OsBr6F2 (P2_1/c) was studied in r²SCAN+rVV10, where its magnitude of ms(Os) with SOC equals 0.87 μ_B and its magnitude of ms(F) with SOC equals 0.16 μ_B. Gd2PtAl4Ge2 (I4/mmm) was studied in DFT (r2SCAN), where its magnitude of ms(Gd) with SOC equals 7.12 μ_B. Cs2IrOCl5 (Cmcm) was studied in r²SCAN+rVV10, where its magnitude of ms(Ir) with SOC equals 0.52 μ_B and its magnitude of ms(O) with SOC equals 0.77 μ_B. Within DFT (r2SCAN), Ba2CrTaS6 (R-3m) is found to have a magnitude of ms(Cr) with SOC of 2.62 μ_B. Within r²SCAN+U+rVV10, Mn2PdI6 (P-31m) is found to have a magnitude of ms(Mn) with SOC of 4.62 μ_B and a magnitude of ms(Pd) with SOC of 0.93 μ_B. Mn2SnF8 (C2/m) was studied in r²SCAN+U, where its magnitude of ms(Mn) with SOC equals 4.25 μ_B. Na3LiPu2S6 (C2/m) was studied in DFT (r2SCAN), where its magnitude of ms(Pu) with SOC equals 3.82 μ_B and its total ms (with SOC) equals 7.72 μB per formula unit. Cs3PaPu2Te6 (C2/m) was studied in r²SCAN+rVV10, where its magnitude of ms(Pa) with SOC equals 1.09 μ_B, its magnitude of ms(Pu) with SOC equals 5.05 μ_B and its total ms (with SOC) equals 11.63 μB per formula unit. Within DFT (r2SCAN), Ca7CuPt2O12 (C2) is found to have a magnitude of ms(Cu) with SOC of 0.62 μ_B and a total ms (with SOC) of 1.00 μB per formula unit. RbPuVF6 (Imma) was studied in r²SCAN+U, where its magnitude of ms(Pu) with SOC equals 4.28 μ_B and its magnitude of ms(V) with SOC equals 2.23 μ_B. Na2CaIrO4 (P2/m) was studied in DFT (r2SCAN), where its magnitude of ms(Ir) with SOC equals 0.42 μ_B. Within r²SCAN+U, Bi2MnScO6 (C2/c) is found to have a magnitude of ms(Mn) with SOC of 3.34 μ_B. Within DFT (r2SCAN), PbCePdS3 (P2_1/m) is found to have a magnitude of ms(Ce) with SOC of 0.84 μ_B. CsZnAmTe3 (Cmcm) was studied in r²SCAN+rVV10, where its magnitude of ms(Am) with SOC equals 6.00 μ_B. Within DFT (r2SCAN), Ta6FeAl (Pm-3) is found to have a magnitude of ms(Fe) with SOC of 2.24 μ_B. Ga3Am(BO3)4 (C2) was studied in DFT (r2SCAN), where its magnitude of ms(Am) with SOC equals 5.28 μ_B and its total ms (with SOC) equals 5.83 μB per formula unit.